{"formula": "monoclinic gallium(III) oxide", "case": "fluorine–nitrogen complex (F_{O}–N_{O}), charge +1, spin 1/2, on the O site with 3 Ga at a mean 1.91 Å and the O site with 3 Ga at a mean 1.87 Å, about C1 symmetry, nucleus: Ga with 3 O at 1.83 to 1.86 Å and 1 N at 1.90 Å, 1.9 Å from the atom with the most spin", "xc": "PBEsol on HSE06 geometries", "⁶⁹Ga quadrupole coupling constant [MHz]": 14.0, "spin density integrated over the atom's Voronoi cell [electrons]": 0.000}